DFT results

r2SCAN + T-matrix and Boltzmann transport predicts that the O vacancy in α-gallium oxide (isotropic average, with 1e20 neutral defects per cm³) (remark: this method missed its lab check; may not be converged in the phonon mesh; the change in the bonds probably reaches beyond the atoms calculated; a lower structure may have been missed; this charge state may not be the stable one) has a lattice thermal conductivity at 300 K (free paths limited by boundaries to 20 nm) of 5.53 W/(m K), a lattice thermal conductivity at 300 K (free paths limited by boundaries to 100 nm) of 8.31 W/(m K) and a lattice thermal conductivity at 300 K (free paths limited by boundaries to 1000 nm) of 11.7 W/(m K).
r2SCAN+rVV10 predicts that the reaction Ga (adatom) + Al (top layer) → Ga (top layer) + Al (adatom) (an adatom's exchange into the top layer) on unpassivated clean AlAs(110) surface (lateral cell area of 1.36 nm²) (remark: not checked against measurements) has a reaction energy of 0.64 eV.
RPBE ΔSCF on r2SCAN+rVV10 geometries predicts that an O atom (in C5H14AlO; bonded to H, C and Al; donating an H bond to O) of reacted AlMe2(OiPr) (turned into C5H14AlO (with H from the slab, on O)) on fully oxygen-covered TiN(111), with the O adatoms extending the N sublattice and a third of them carrying H (surface concentration Γ = 1.08 nm⁻²) (remark: its lab check passed, but had no case like this; an idealized termination; other products may be lower; the hole is probably overscreened in this small cell) has a core-level O 1s binding energy (from the Fermi level, calibrated to one measured line) of 533.66 eV.
HSE06 ΔSCF on r2SCAN+rVV10 geometries gives an Al atom (in AlClH2N; bonded to N and Cl, and to 2 O of the surface) of the adsorbed product of the step O-AlCl2* + NH3 → O-AlCl(NH2)* + HCl (earlier: AlCl3 monomer binds at O-H and loses Cl as HCl) on α-cristobalite SiO2(101) slab with single (Q3) silanols at a coverage of 4.9 nm⁻² (surface concentration Γ = 0.61 nm⁻²) (remark: its lab check passed, but had no case like this; its calibration, in a metal, may not carry over; the product may have lower forms) a core-level Al 2p3/2 binding energy (from the vacuum level of the adsorbate-free surface, calibrated to one measured line) of 80.55 eV.
HSE06 (partly with r2SCAN force constants) + T-matrix and Boltzmann transport gives Cr on C's site in C (Fd-3m) (neutral, 2 unpaired electrons) (remark: the same calculation in r2SCAN missed its lab check; leaves out scattering by the defect's spin or reorientation; from a small supercell, whose images affect the defect strongly) a threshold defect concentration (lowering the lattice thermal conductivity at 300 K by 10%) of 1.4e+18 cm⁻³ and a threshold defect concentration (lowering the lattice thermal conductivity at 300 K by 50%) of 2.1e+19 cm⁻³.
HSE06 on r2SCAN geometries predicts that a Zn atom (bonded to 4 O; 2.47 Å from the defect) at interstitial H (charge +1; as a hydroxyl; nearest metals Zn at 2.5 Å, Zn at 2.5 Å, Zn at 2.6 Å, Zn at 2.6 Å and Zn at 2.6 Å) in amorphous indium zinc oxide with an atomic In:Zn ratio of 1:3 (remark: such values missed their lab check; a learned potential made the glass; includes a lasting rearrangement of the glass) has a quadrupole coupling C_Q of ⁶⁷Zn of 26.7 MHz.
DD-PBE0 on HSE06 geometries gives the nitrogen–vacancy complex (NO–VO) in hafnon (hafnium silicate) (charge +2, spin 1/2, about Cs symmetry, nucleus: Hf with 6 O at 2.00 to 2.21 Å and 1 N at 2.26 Å, 2.26 Å from the atom with the most spin) (remark: the isotropic part lacks core polarization) an isotropic ¹⁷⁷Hf hyperfine coupling a of -19.4 MHz and an axial ¹⁷⁷Hf hyperfine coupling b (A∥ = a + 2b) of -0.94 MHz.
PBEsol gives the band of the antisymmetric C-H stretch of CH3 bonded to N (the lower in wavenumber of 2 such; one mode per cell) at the reacting site after the step O-H* + SiMe2(NMe2)2 → O-SiMe2(NMe2)* + HNMe2 on hydroxylated monoclinic HfO2(-111) slab carrying 2.3 bridging and 2.3 terminal OH groups per square nanometer (A_cell = 1.3 nm²) (remark: not checked against measurements; the product may have lower forms) an infrared intensity (per cell, field normal to the surface) of 4.2 km/mol.
HSE06 (relaxed in HSE06) predicts that interstitial O in amorphous Ga-Zn oxide (Ga:Zn = 1:2) (at a site where it rests at charge 0 as a peroxide ion, with O bonded to Zn at 1.92 Å, Zn at 2.08 Å, and O bonded to Ga at 1.88 Å, Zn at 2.03 Å) (remark: a learned potential made the glass; not checked against measurements, and a related check on crystals missed; one site in one model) has a transition level below conduction band (0/-1) of 1.21 eV and a transition level above valence band (0/-1) of 1.38 eV.
LAK on r2SCAN geometries predicts that an O atom (bonded to 3 In and 1 Zn; 3.49 Å from the defect) at an O vacancy (charge 0; the missing O was bonded to 3 In and 1 Zn; nearest metals In at 2.0 Å, In at 2.4 Å, Zn at 2.6 Å, In at 2.8 Å and Zn at 3.4 Å) in amorphous indium zinc oxide with an atomic In:Zn ratio of 1:1 (remark: such values missed their lab check; a learned potential made the glass) has a quadrupole coupling C_Q of ¹⁷O of -2.88 MHz.
transition-state theory on optB88-vdW//r2SCAN+rVV10 gives the reaction HfCl4 → HfCl3* + Cl* at a full inhibitor layer of 3-hexyne (bound by hexyne → C6H9* + ½ H2; 3.2 per nm²) on clean Ru(0001) surface (1.57 nm² supercell, gas pressure 10 Pa) (remark: not checked against measurements; an unconfirmed saddle; with estimated vibrations) a Arrhenius activation energy of the reaction from the adsorbed state (250 °C) of 1.20 eV, a log10 of the rate constant of the reaction from the adsorbed state in s⁻¹ (250 °C) of 0.4, a log10 of the reverse rate constant in s⁻¹ (250 °C) of 8.5 and a log10 of the forward rate per site in s⁻¹, ignoring the reverse reaction (250 °C) of -7.5.
CCSD(T)//ωB97X-D3(BJ) predicts that gas-phase RuHF3 fragmenting into RuHF2 and atomic fluorine (remark: not checked against measurements; a ground state's spin is unsure) has a bond dissociation energy at 0 K of 3.11 eV.
r2SCAN (VASP) gives substitutional Bi on the Si site at the (111) intrinsic stacking fault in Si (silicon) (Fd-3m, cubic) (charge q = +1, vs. the same site in the bulk crystal) (remark: not checked against measurements) a site energy (0.4 Å from the fault's middle, in hexagonal stacking) of -0.069 eV, a site energy (2.8 Å from the fault's middle, in hexagonal stacking) of -0.061 eV, a site energy (3.6 Å from the fault's middle, in cubic stacking) of -0.005 eV, a site energy (5.9 Å from the fault's middle, in cubic stacking) of 0.004 eV and a site energy (9.8 Å from the fault's middle, in cubic stacking) of 0.000 eV.
DD-PBE0 + transition-state theory with r2SCAN prefactors gives an interstitial H2 molecule in a-InGaZnO of composition In:Ga:Zn = 1:3:6 (mean over near-void sites) (remark: a learned potential made the glass; not checked against measurements) a log10 of the lowest-barrier hop's rate per second (charge 0, H2 moves to another place, at 100 °C) of -1.2, a log10 of the lowest-barrier hop's rate per second (charge 0, H2 moves to another place, at 250 °C) of 2.6 and a log10 of the lowest-barrier hop's rate per second (charge 0, H2 moves to another place, at 400 °C) of 4.7.
B2GP-PLYP-D3(BJ)//ωB97X-D3(BJ) predicts that the gas-phase ion-pair formation e⁻ + MoCp2 → MoCp⁺ + Cp⁻ + e⁻ (remark: not checked against measurements) has a thermochemical threshold energy at 0 K of 9.49 eV.
HSE06 ΔSCF on r2SCAN+rVV10 geometries predicts that a C atom (bonded to 2 F, and to O and Ga of the surface) of intact adsorbed CF2 on non-crystalline InGaZnO4 carrying 6.9 OH per nm² of surface (surface concentration Γ = 0.86 nm⁻²) (remark: not checked against measurements; one small patch, and a learned potential made the glass; the surface is metastable, as it has a lower form; a bond of the surface opens) has a core-level C 1s binding-energy shift (relative to C bonded to 2 F in gaseous CF2) of -4.12 eV.